First-principles data

amorphous InGaZnO4 (cooled at 270 K/ps), Zn atom (with a share of the trapped electrons; neighbours O at 1.89 and 1.94 Å; nearest metal Ga at 2.54 Å; 1.62 Å from the defect) at an O vacancy (charge 0; the missing O was bonded to 2 Ga and 1 Zn; nearest metals Zn at 1.6 Å, Ga at 1.8 Å, Ga at 1.8 Å, Zn at 3.2 Å and In at 3.4 Å); DFT-r2SCAN (remark: a learned potential made the glass); Δn_s in the atomic sphere relative to the same atom without the defect 0.05
amorphous 4:1:1 indium-gallium-zinc oxide, In atom (with a share of the trapped electrons; neighbours O at 2.17, 2.24, 2.39 and 2.42 Å; nearest metal In at 3.04 Å; 3.83 Å from the defect) at interstitial H (charge -1; as a hydroxyl; nearest metals Ga at 2.4 Å, In at 2.6 Å, In at 2.7 Å, In at 2.8 Å and In at 3.2 Å); DFT-r2SCAN (remark: a learned potential made the glass; metals trap two of the electrons, and in HSE06 such forms are almost never as stable as charge +1; includes a lasting rearrangement of the glass); Δn_s in the atomic sphere relative to the same atom without the defect 0.17